{"compound": "pair of neutral Mn and Tl atoms in vacuum", "system": "for the lowest-energy unrestricted determinant found", "method": "scalar-relativistic LDA", "remark": "unlike r2SCAN's", "difference between the numbers of majority- and minority-spin electrons at 1.2 Å": 4, "difference between the numbers of majority- and minority-spin electrons at 1.3 Å": 2, "difference between the numbers of majority- and minority-spin electrons at 1.5 Å": 2}
{"compound": "the hcp Ru(0001) / 4 atomic planes of CsCl-type RuAl(110) / hcp Ru(0001) junction", "system": "listed from the bottom up, matched at 15:8:15 surface cells, strained by up to 2.6%, close-packed rows parallel", "method": "r2SCAN meta-GGA", "remark": "an idealized interface", "d_int (RuAl to upper Ru) [Å]": 2.23, "smallest aluminum-ruthenium distance between the RuAl and the upper Ru [Å]": 2.61, "shortest Ru-Ru distance (between the RuAl and the upper Ru) [Å]": 2.55}
{"compound": "anatase titanium dioxide", "system": "oxygen-site vacancy complexed with aluminum incorporated on the titanium sublattice, lowest-energy configuration for each charge state", "method": "HSE06 hybrid DFT", "remark": "an unsure charge correction; the supercell may bias an open shell's anisotropy; not checked against measurements", "formation energy relative to the unstrained crystal at +1.5% hydrostatic volume strain, charge +2, Fermi energy at the valence band edge [meV]": -145, "change in defect formation energy at +2% biaxial strain in the (001) plane for charge state +2, with the Fermi level at the VBM [meV]": -150, "ΔE_form (+1% strain, uniaxial stress ∥ [100], q = +2, EF at VBM, most stable orientation) [meV]": -98}
{"compound": "substitutional Al on the Cu site in amorphous Cu50Zr50", "system": "average over sites", "method": "RPBE on r2SCAN geometries", "remark": "not checked against measurements; a learned potential made the glass; only 1 site gave a value; sites were chosen for an easy hop of the host's atom", "attractive interaction energy with a neighbouring Cu vacancy (negative if repulsive) [eV]": 0.01}
{"compound": "loss of one H atom from adsorbed H2O to the Ru(0001) surface, leaving OH* and H*, at an oxygen precoverage of 7.9 atoms per nm²", "system": "A = 1.02 nm²", "method": "optB88-vdW//rev-vdW-DF2", "remark": "not checked against measurements", "ΔE of reaction with adsorbates at infinite separation [eV]": 0.61}
{"compound": "TiH(NH2)F(ads) → TiH(NH2)(ads) + F(ads) on TiN(100) with mixed N/Ti termination", "method": "optB88-vdW//rev-vdW-DF2", "remark": "the same calculation in rev-vdW-DF2 missed its lab check", "energy barrier for the surface reaction from the adsorbed initial state [eV]": 1.55}
{"compound": "gaseous ReO3Me⁻", "system": "doublet, anion of: methyltrioxorhenium", "method": "ωB97X-D3(BJ)", "ZPVE [eV]": 1.208, "min. harmonic vib. freq. [cm^-1]": 86, "highest harmonic vibrational frequency [cm^-1]": 3135}
{"compound": "a-InGaZnO4 (cooling rate 3 K/ps)", "system": "O atom (of a hydroxyl; neighbours Zn at 2.01 Å (which has 4 O), In at 2.28 Å (6 O), In at 2.30 Å (5 O); H at 0.987 Å; 0.99 Å from the defect) at interstitial H (charge +1; as a hydroxyl; nearest metals Zn at 2.4 Å, In at 2.6 Å, In at 2.7 Å, Zn at 2.9 Å and Zn at 3.0 Å)", "method": "LAK on r2SCAN geometries", "remark": "such values missed their lab check; a learned potential made the glass", "NQCC C_Q for ¹⁷O [MHz]": -5.37, "EFG asymmetry parameter η": 0.25}
{"compound": "fragmentation of gaseous Te(SiH3)Cl into TeCl and SiH3⁻ upon electron capture", "method": "r2SCAN-D4//ωB97X-D3(BJ)", "remark": "not checked against measurements", "thermochemical threshold Eth(0 K) [eV]": 1.11}
{"compound": "Cl on O's site in amorphous In-Ga oxide (In:Ga = 2:1)", "system": "charge +1, as a chloride ion, with Cl bonded to Ga at 2.35 Å, In at 2.57 Å, In at 2.68 Å", "method": "r2SCAN meta-GGA", "remark": "a learned potential made the glass", "highest harmonic frequency from a partial Hessian of the defect atoms only [cm^-1]": 275, "q_Bader of that Cl [e]": -0.63}
{"compound": "the gas-phase reaction Al(NHtBu)3 → Al(NH2)(NHtBu)2 + Me2C=CH2", "method": "PBE0-D3(BJ)", "imaginary frequency of the transition state (absolute value) [cm^-1]": 1099, "breaking C-H bond length in the transition state [Å]": 1.693, "breaking N-C bond length in the transition state [Å]": 1.575, "forming N-H bond length in the transition state [Å]": 1.143}
{"compound": "M-phase (P21/c) HfO2 (110) film with 8 layers of metal ions and vacuum on both sides", "system": "adsorbate density 1 HCl/38 Å² on each face", "method": "one-shot HSE06 on r2SCAN+rVV10 orbitals and geometries", "remark": "not checked against measurements", "γ_surf (mean of both faces, relative to the crystal and free HCl at 0 K) [J/m2]": 0.53, "total energy referenced to the bulk monoclinic (P21/c) crystal and isolated HCl molecules at T = 0 K [meV per cation]": 157.0, "average adsorption energy E_ads per HCl molecule, referenced to the clean slab (negative if favourable) [eV]": -2.327}
{"compound": "loss of one Cl atom from adsorbed MoCl4 to the Mo(110) surface, leaving MoCl3* and Cl*, at a hydrogen precoverage of 10.7 atoms per nm²", "system": "A = 1.12 nm²", "method": "harmonic transition-state theory on r2SCAN+rVV10//rev-vdW-DF2", "remark": "the same calculation in rev-vdW-DF2 missed its lab check on clean surfaces' barriers; may be too fast, as any rise to the separated fragments isn't counted", "log10 of the unblocked reaction probability per gas-surface encounter at 300 °C (no blocking by the layer)": 0.0}
{"compound": "the aqueous oxidation of the Si-Si bond of SiF2-Si on an edge of a ten-atom cage cut from silicon and capped with H, as on a (100) face (a cluster model of silicon) by HO2⁻", "system": "3 further explicit waters, etchant at 1 mol/L, multistep oxidation", "method": "LC-ωPBE-D3(BJ)/SMD//B3LYP-D4", "remark": "this method missed its lab check; no saddle was found, so a constrained structure stands in for it", "ΔG‡(TS1) vs. separated reactants (Si–O formation, 25 °C) [kJ/mol]": 31.1}
{"compound": "HfO2 (polar orthorhombic Pca2₁) doped with Al on 6.25% of the cation sublattice and charge-balanced by vacancies on 1.56% of O sites", "system": "(001) film, in-plane biaxial strain +1%, a single quasi-random Hf30Al2O63 configuration, best (lowest) unconstrained path found for reversing P in 32 f.u.", "method": "r2SCAN+rVV10", "average volume per cation in the transition-state structure [Å^3]": 33.47, "calculated bandgap energy (at the transition state) [eV]": 4.23}
{"compound": "gaseous AlMeF2", "system": "name: difluoro(methyl)aluminium", "method": "ωB97M-V without VV10//ωB97X-D3(BJ)", "molecular dipole moment [D]": 2.28}
{"compound": "CH2NC* dissociation to CHNC* + H* at the (111) surface of iridium", "method": "rev-vdW-DF2", "remark": "not checked against measurements", "ΔE of reaction with adsorbates at infinite separation [eV]": 0.21}
{"compound": "the gas-phase addition WOCl4 + HCl → W(OH)Cl5", "method": "PW6B95-D3(BJ)//ωB97X-D3(BJ)", "remark": "not checked against measurements", "singlet TS enthalpy relative to isolated reactants (T = 298 K) [kJ/mol]": 83.0}
{"compound": "the gas-phase dissociative ionization e⁻ + MoCl3(NMe2) → MoCl3⁺ + NMe2 + 2 e⁻", "method": "PBE0-D3(BJ)//ωB97X-D3(BJ)", "remark": "not checked against measurements", "thermochemical threshold Eth(0 K) [eV]": 11.78}
{"compound": "Ge-centred dangling bond with Si₂Ge back-bonds near the SiO2/Si0.25Ge0.75(001) interface with Si0.25Ge0.75 at its own relaxed lattice constant", "system": "located in Si0.25Ge0.75, interface 1 at a distance of 1.4 Å", "method": "r2SCAN meta-GGA", "remark": "one site in one model; one charge is only metastable; the same calculation in HSE06 failed its lab check on Si and SiC", "Et − Ev (+1/0), Si0.25Ge0.75 [eV]": -0.28}
{"compound": "a-Ta2O5 with an OH site density of 4.7 sites/nm²", "system": "tetrakis(dimethylamido)molybdenum adsorbed, supercell area of 1.27 nm²", "method": "transition-state theory on optB88-vdW//r2SCAN+rVV10", "remark": "not checked against measurements; one patch of a glass that a learned potential made; the slab has a lower form", "Arrhenius desorption activation energy of the intact molecule at 250 °C [eV]": 1.56, "decadic logarithm of the molecular desorption rate constant in s⁻¹ at 150 °C": 6.0, "decadic logarithm of the molecular desorption rate constant in s⁻¹ at 250 °C": 9.5, "decadic logarithm of the molecular desorption rate constant in s⁻¹ at 350 °C": 11.9}
{"compound": "Nb3Al", "space_group": "Pm-3n", "system": "Cl on Al's site", "method": "r2SCAN meta-GGA", "remark": "the lattice has imaginary phonons in one or more functionals; may depend on the cell's size", "Ω_rel (supercell size: 216 sites) [Å^3]": 3.8, "shortest defect–Nb distance [Å]": 2.49, "off-centre displacement of the Cl defect atom from its site [Å]": 0.63, "Bader charge on the Cl point-defect atom [e]": -0.96}
{"compound": "Hf(MeCp)2Me(OMe) adsorbed on amorphous SiO2 with 4.1 F per nm²", "system": "molecularly adsorbed at 0.69 per nm²", "method": "r2SCAN+rVV10", "remark": "partly dissociated, with a bond stretched by over 18%; one small patch, and a learned potential made the glass; the surface is metastable, as it has a lower form", "net Bader charge of the adsorbate [e]": 0.04, "adsorption-induced vacuum level shift [eV]": -0.94}
{"compound": "freestanding (110) film of cubic-phase CeO2 (fluorite, space group Fm-3m) with a thickness of 8 cation layers", "system": "adsorbate density 4 H2O/42 Å² on each face", "method": "LDA on r2SCAN+rVV10 geometries", "remark": "not checked against measurements; sensitive to the arrangement of H", "absolute vacuum-level difference between the two surfaces [eV]": 0.00}
{"compound": "Cl dopant at the O site of amorphous In-Zn-O with cation ratio In:Zn = 1:2", "system": "on a threefold O site with Zn (1.87, 1.89 Å) and In (2.13 Å) neighbors in the defect-free host, Fermi energy at the conduction band edge, with respect to ½Cl2 and ½O2", "method": "r2SCAN meta-GGA", "remark": "a learned potential made the glass; not checked against measurements; one site in one model", "defect formation energy, q = +1 [eV]": 0.52}
{"compound": "non-crystalline In–Ga–Zn oxide with [In]:[Ga]:[Zn] = 1:3:2", "system": "Ga atom (neighbours O at 1.87, 1.88 and 1.89 Å; nearest metal Zn at 2.69 Å; 1.77 Å from the defect) with the most spin in its sphere at an O vacancy (charge +1; the missing O was bonded to 2 Ga and 2 Zn; nearest metals Zn at 1.4 Å, Ga at 1.8 Å, Zn at 2.3 Å, Ga at 2.3 Å and Ga at 3.4 Å)", "method": "LAK on r2SCAN geometries", "remark": "not checked against measurements; a learned potential made the glass; the isotropic part lacks core polarization; this form is never the stable one in HSE06", "⁶⁹Ga isotropic HFC constant [MHz]": 2381, "⁶⁹Ga principal HFCC (smallest in magnitude) [MHz]": 2302, "⁶⁹Ga HFC tensor principal value of intermediate magnitude [MHz]": 2306, "largest-magnitude principal component of the gallium-69 hyperfine interaction [MHz]": 2534}
{"compound": "non-crystalline In–Ga–Zn oxide with [In]:[Ga]:[Zn] = 2:1:3", "system": "O atom (bonded to 2 In and 2 Zn; 2.41 Å from the defect) at interstitial H (charge -1; as H on metal; nearest metals Zn at 1.6 Å, Zn at 1.9 Å, Zn at 2.1 Å, Zn at 2.3 Å and Zn at 3.0 Å)", "method": "r2SCAN meta-GGA", "remark": "not checked against measurements; a learned potential made the glass; usually not the lowest form at this charge; without the cell's charged background, about 0.2 eV higher per unit of positive charge; with the core hole its sign may differ", "ΔEB(O 1s, initial state) with respect to the pristine-film O average [eV]": -0.65, "O 1s binding energy shift without final-state effects, relative to the same atom in the absence of the defect [eV]": -0.41}
{"compound": "O vacancy near the interface of La-doped HfO2/SiO2 on Si(001)", "system": "0.2 Å into the amorphous HfO2 from interface 2, the first interface of SiO2 with HfO2", "method": "HISS", "remark": "one site in one model; a metastable level in HSE06; the same calculation in HSE06 missed its lab check", "thermodynamic transition level ε(+1/0) relative to the Si valence band maximum [eV]": 1.11}
{"compound": "B2 ZnCu", "method": "HSE06 hybrid DFT", "remark": "not checked against measurements", "ρ₀ × λ, isotropic constant electron mean free path [×10⁻¹⁶ Ω m²]": 7.12}
{"compound": "gaseous Zr(OtBu)⁻", "system": "triplet, anion of: (tert-butoxo)zirconium", "method": "ωB97M-V//ωB97X-D3(BJ)", "remark": "the singlet is spin-contaminated, so the true gap is probably about twice this", "singlet–triplet electronic energy gap (ES − ET) [eV]": 0.31}
{"compound": "nickel monosilicide", "space_group": "#62", "system": "fluorine interstitial, at 1 bar F2, assuming no compound formation", "method": "PBEsol on rescaled r2SCAN geometries", "remark": "not checked against measurements", "log₁₀ solubility of F (F/host atomic ratio) at 100 °C": -16.1, "log₁₀ solubility of F (F/host atomic ratio) at 400 °C": -10.8, "log₁₀ solubility of F (F/host atomic ratio) at 800 °C": -8.2}
{"compound": "layer of adsorbed CH3C on silicon-terminated NbSi2 (10-12)", "system": "A = 1.53 nm²", "method": "RPBE//rev-vdW-DF2", "remark": "not checked against measurements; the surface itself rearranges; lies above a mixture of thinner and denser layers in rev-vdW-DF2", "integral formation energy per adsorbate at 5.2 nm⁻², CH4(g)/H2(g) references [eV]": 2.53, "integral formation energy per adsorbate at 9.1 nm⁻², CH4(g)/H2(g) references [eV]": 3.01}